Simulation summary

silicon diselenide [P-3m1] by HSE06+D3 => electron effective mass m* 0.32 m_0
boron triiodide [P6<sub>3</sub>/m] by r2SCAN+D3(BJ) (remark: doubtful: two programs disagree under rev-vdW-DF2) => electron effective mass m* 1.64 m_0
15R-silicon carbide, -1.6% uniaxial strain parallel to [1-100] by DFT-LDA => electron effective mass m* 0.35 m_0 [measured: unstrained SiC (15R, R3m): electron mass = 1 m_e]
C<sub>5</sub>FeS<sub>5</sub> [C2/c] by DFT-LDA => electron effective mass m* 2.99 m_0
SnGeSTe [Pm], -3% uniaxial strain along [010] by vdW-DF-C09 (remark: doubtful: the gap is so narrow that the bands may be inverted) => electron effective mass m* 0.28 m_0
C<sub>8</sub>H<sub>6</sub>Cl<sub>4</sub> [P-1], cell parameters taken from C<sub>8</sub>H<sub>6</sub>Br<sub>4</sub> by HSE06+D3(BJ) (remark: doubtful) => electron effective mass m* 2.86 m_0
CH<sub>8</sub>N<sub>4</sub>O<sub>4</sub>S [P-1], at 1 gigapascals by r2SCAN+D3(BJ) (remark: doubtful) => electron effective mass m* 5.00 m_0
cesium bismuth telluride [C2/m], +2% biaxial (100) strain at constant perpendicular cell length by HSEsol => electron effective mass m* 0.35 m_0
CI<sub>3</sub>F<sub>3</sub>Si [C2/m], at 3 gigapascals by rVV10 => electron effective mass m* 0.92 m_0
CaMgZr<sub>2</sub>O<sub>6</sub> [Pmn2<sub>1</sub>] by DFT (PBEsol) => electron effective mass m* 1.15 m_0
Pb<sub>2</sub>MgSSe<sub>2</sub> [I4mm] by r2SCAN meta-GGA => electron effective mass m* 0.26 m_0
urea (CH4N2O) [P-421m], at 2 GPa by r2SCAN+D3(BJ) => electron effective mass m* 0.76 m_0